Simulation summary

the InGaPSb (11-20) surface in P3m1, no. 156 (t_film = 4.2 Å) was studied in LDA, where its ionization energy equals 5.40 eV. Experiment gives undoped Cu2ZnGeS4 (orthorhombic, Pmn21) a band gap of 2.1 eV. A Pt-for-Cu substitution (Pt_{Cu}) in wurtzite-stannite copper zinc germanium sulfide in Pmn2_1, no. 31 (1-in-8 replacement) was studied in r2SCAN+rVV10, where its calculated widest gap near the Fermi level equals 0.446 eV and its calculated gap between filled and empty levels equals 0.297 eV. The (010) surface of KCNSe in P21/c (7.5 Å film) was studied in BEEF-vdW, where its calculated smallest direct gap equals 3.391 eV. Within GGA-PBEsol, a sheet of GeP in R3m (2 layers) (remark: doubtful) is found to have an electron affinity of 4.65 eV. A neutral Br vacancy (V_{Br}) (5-fold site) in sodium tin bromide Na2SnBr4 in Cmmm, no. 65 (28-atom host supercell, chemical potentials taken from the elemental phases) was studied in r²SCAN, where its formation energy equals 3.40 eV. A (010)-oriented surface of vanadium nickel germanide VNiGe in Pnma, no. 62 (t_film = 7.2 Å) was studied in HSE, where its calculated band gap equals 0.00 eV. Within r²SCAN, the titanium nickel silicide Ti3Ni2Si4 in C2/m, no. 12 is found to have a density of states within about 0.4 eV of the Fermi level of 0.489 states/eV per atom. Within GGA-PBEsol, a Ru-for-Zr substitution (Ru_{Zr}) in orthorhombic calcium zirconate in Pnma, no. 62 (1-in-8 replacement) is found to have a net spin moment of the cell of 2 μB and a largest spin moment on one atom of 1.167 μB. MgPdAuZn intermetallic in F-43m, no. 216 was studied in r²SCAN, where its volume equals 15.5 Å³ per atom. Within vdW-DF2, a (110) film of W6Ag intermetallic (slab thickness ca. 8 Å, Miller indices {521} in the underlying cubic lattice, Re substitution at the outermost W positions) is found to have a work function of 4.71 eV. Within PET-OMat-S (machine-learned potential), Au substituting for Cd in CdHg3S4 in Pmn21 (1 in 4) is found to have a substitution energy of 1.93 eV. A neutral Y vacancy (V_{Y}) (next to 3 S and 3 Se) in Y8PtSe3S4 in R-3m, no. 166 (cell size N_atoms = 64) was studied in r2SCAN+SOC, where its density of states within about 0.4 eV of the Fermi level equals 0.419 states/eV per atom.